Q: What does HSE06 give for Sr3CaO12 (space group C2)?
A: The CBM effective mass is 1.26 m_0.

Task: estimate the HISS result for CaHgAs (space group C2/m).
Answer: CBM effective mass 0.18 m_0

Q: What does r2SCAN-L give for chlorine (Cl) (space group C2/m)?
A: The CBM effective mass is 0.87 m_0.

Q: What does AM05 give for Pb4MgS3Se2 (space group I4mm) (sheared by +1.5% between the [100] and [001] axes) (remark: doubtful: the cells may differ in a second way, such as a distortion that only some of them made, so their differences needn't come from the stated change)?
A: The CBM effective mass is 0.38 m_0.

Task: estimate the PBEsol result for Ga4Al2P3As3 (space group Pm) (+3.6% uniaxial strain along [100], other dimensions held) (remark: doubtful).
Answer: CBM effective mass 0.18 m_0

Q: What does r²SCAN give for Rb2PbTe2 (space group Ibam) (-0.75% biaxial strain in the (001) plane) (remark: doubtful)?
A: The CBM effective mass is 0.91 m_0.

Q: What does r2SCAN+rVV10+SOC give for C10H9BrClNO2 (space group P2_1) (at p = 8 GPa) (remark: doubtful: the cell isn't fully relaxed)?
A: The CBM effective mass is 2.01 m_0.

Task: estimate the PBEsol+D3 result for thionyl chloride (SOCl2) (space group P2_1/m) (remark: doubtful).
Answer: CBM effective mass 3.06 m_0

Task: estimate the HSE06 result for chalcopyrite copper gallium telluride.
Answer: CBM effective mass 0.10 m_0

Q: What does TPSS give for Al2Ti2O7 (space group C2/c) (at p = 12 GPa)?
A: The CBM effective mass is 1.94 m_0.

Task: estimate the mBJ result for Al4SnSiTe2 (space group I-4) (remark: doubtful).
Answer: CBM effective mass 0.41 m_0

Task: estimate the rVV10 result for C18H4I4N4S4 (space group P-1) (at p = 2 GPa) (remark: doubtful: the cell isn't fully relaxed).
Answer: CBM effective mass 1.08 m_0

Q: What does optB88-vdW give for Al8PAs3Sb4 (space group C2) (-1.5% uniaxial strain along [010])?
A: The CBM effective mass is 0.34 m_0.

Task: estimate the PBEsol result for PbSiTeO6 (space group P-6c2).
Answer: CBM effective mass 0.44 m_0

Q: What does HSE06+D3 give for CClN (space group P4/nmm)?
A: The CBM effective mass is 0.77 m_0.

Task: estimate the HLE17 result for AgAl3As2Se2 (space group P-4m2).
Answer: CBM effective mass 0.17 m_0